* trigonal Ni₂CuAl₂ (#156): DFT-PBEsol bulk modulus 147 GPa
* tetragonal SrBeAsH (#129), As_Be⁰, supercell of 32 atoms: DFT-r2SCAN mean outward shift of the defect site's first shell of neighbours 0.218 Å, largest shift of a host atom 0.236 Å
* HfZr6In (P-6m2), neutral Ne interstitial, 24-atom cell, from the pure elements: DFT-HSE06 (remark: doubtful: it includes the strain energy of another functional's geometry) formation energy 4.54 eV
* monoclinic Sr₂RuCuZn₆ (#12): MS-B86bl calculated band gap 0.00 eV
* trigonal Hf₂CoCuGe₂ (#156), (112̄0) face, 8.1 Å thick: DFT-PBEsol work function 4.31 eV
* Pt2Au2Cu3 (P-1): BEEF-vdW density of states within about 0.4 eV of the Fermi level 0.417 states/eV per atom
* orthorhombic V₂MoSi (#40), Va_Si⁰, supercell of 32 atoms: DFT-PBEsol density of states within about 0.4 eV of the Fermi level 0.959 states/eV per atom
* orthorhombic Cs₈Rb₂KNaAs₄ (#44): DFT (LDA) (remark: doubtful: it includes the strain energy of another functional's geometry) energy of mixing from Cs4RbKAs2 and Cs4RbNaAs2 in the P-6m2 structure -0.530 meV/atom
* β-KSiH₃, Ga_Si, 1 of 8 replaced: MS0 (remark: doubtful: it includes the strain energy of another functional's geometry) substitution energy 0.88 eV
* Ti2WRu (P4/mmm), (110) surface, 10.9 Å film: MS0 density of states within about 0.2 eV of the Fermi level 1.099 states/eV per atom
* cubic TiRuFeGe (#216), (110) face, 4.2 Å thick: PBEsol+SOC work function 4.24 eV
* SnWMoS6 (Cm), sheet, 2 layers: rVV10 (remark: doubtful) ionization energy 5.74 eV
* hexagonal CaZnSn (#186), (101̄0) face, 4.0 Å thick: DFT-r2SCAN mean distance to the nearest neighbour 2.725 Å, distance between the film's outermost nuclei 2.511 Å, shortest distance between two atoms 2.531 Å
* tetragonal CaCoSb₂ (#129): DFT-HSE06 (remark: doubtful: it includes the strain energy of another functional's geometry) formation energy -0.52 eV/atom
* tetragonal Au₃AgCu₂ (#123), (101) face, 10.9 Å thick: EAM (force field) surface energy 1.31 J/m2
* orthorhombic Ca₃MgO₄ (#65), Se_O (next to 5 Ca and 1 Mg), 1 of 16 replaced: DFT-r2SCAN calculated widest gap near the Fermi level 3.873 eV, calculated gap between filled and empty levels 3.873 eV
* hexagonal PbAt₂ (#186), freestanding sheet, 4-layer: DFT (LDA) electron affinity 4.40 eV
* hexagonal Ti₄C₂PSe (#187), (112̄0) face, 4.8 Å thick: DFT-r2SCAN density of states within about 0.2 eV of the Fermi level 0.588 states/eV per atom
* tetragonal HfNi₇As₂ (#139): DFT-r2SCAN lattice constant a 3.698 Å, lattice constant c 19.02 Å, density 9.436 g/cm³, mean distance to the nearest neighbour 2.401 Å, shortest distance between two atoms 2.346 Å
* HfAg (P4/nmm): DFT-r2SCAN lattice constant a 3.421 Å, lattice constant c 6.602 Å, density 12.31 g/cm³, mean distance to the nearest neighbour 2.880 Å, shortest distance between two atoms 2.853 Å
* rhombohedral In₂Ga₃Al₃N₈ (#160), Cd_Al (site 1 of 3), 16.7% Cd-doped: r2SCAN+D3(BJ) (remark: doubtful: the moment doesn't fit the electron count, so bands are partly filled on this k-mesh) calculated widest gap near the Fermi level 1.172 eV, calculated gap between filled and empty levels 0.000 eV
* cubic V₂Si₂O₇ (#227), Cl_O (next to 2 Si), 1 of 28 replaced: HISS calculated widest gap near the Fermi level 2.427 eV, calculated gap between filled and empty levels 0.150 eV, net spin moment of the cell 17 μB, largest spin moment on one atom 2.031 μB
* tetragonal Nb₂Co₂GaBi (#122), Vac_Co⁰, vs. pure elements, 24 atoms/cell: r2SCAN+rVV10 formation energy 2.44 eV
* Ca2Li8AsP3 (Pm): CAM-B3LYP (remark: doubtful: it includes the strain energy of another functional's geometry) energy of mixing from CaLi4P2 and CaLi4As2 in the R-3m structure 2.056 meV/atom